Calculations on orthorhombic BaHg6 in Pnma, no. 62 with r2SCAN yield a DOS(EF) of 0.45 per eV per atom.
Calculations on tetragonal ordered Sr3In0.5Ga0.5 in I4/mmm, no. 139 with r2SCAN yield a DOS(EF) of 0.72 per eV per atom.
With r2SCAN, we obtain for Y2AuGa in Amm2 a DOS(EF) of 0.58 per eV per atom.
Calculations on Sr3Zn3Ga2 in Cmcm with r2SCAN yield a DOS(EF) of 0.49 per eV per atom.